Simulation summary

crystal	case	theory	remark	result
Al substituting for Sc at the coincidence interface of Al3Sc(111) with Ti(0001)	substituting for Sc 1.3 Å from the interface plane, one antisite atom per 0.87 nm², matched at 1:4 surface cells, rotated by 0°, Ti strained by -1.6% and -1.6%	r2SCAN	not checked against measurements; an idealized interface, with no sites tried inside the Ti	segregation energy from a substitutional site in bulk Al3Sc (negative if bound) -1.60 eV
Ti2InC MAX phase	-	LAK	not checked against measurements	ballistic conductance per area (across the (0001) plane) 0.138 ×10¹⁵ S/m²; ballistic conductance per area (across the (10-10) plane) 0.471 ×10¹⁵ S/m²; ballistic conductance per area (across the (11-20) plane) 0.442 ×10¹⁵ S/m²; ballistic conductance per area (across the (10-11) plane) 0.466 ×10¹⁵ S/m²; ballistic conductance per area (mean over all planes) 0.383 ×10¹⁵ S/m²
pseudomorphic Re on bare ZrN(100)	-	RPBE	the same calculation in r2SCAN+rVV10 missed its lab check on wetting	energy per atom to add monolayer 1 from the unstrained bulk metal (negative if it wets) 2.68 eV; energy per atom to add monolayer 2 from the unstrained bulk metal -1.00 eV; energy per atom to add monolayer 3 from the unstrained bulk metal 0.51 eV; change in surface energy from the first monolayer, against the bulk metal 4.10 J/m²; binding energy per atom of the first monolayer against free atoms (positive if bound) 4.36 eV
SiGe:In (F-43m, N_In = 3.7×10²⁰ cm⁻³, 1.56% of Si sites)	ordered alloy, neutral dopants in a periodic supercell, undoped r2SCAN lattice parameters, without SOC	LAK on r2SCAN geometries	the same calculation in HSE06 missed its lab check	optical effective mass (undoped host with as many holes in rigid bands) 0.314 m_e; unscreened plasma energy (undoped host with as many holes in rigid bands) 1.27 eV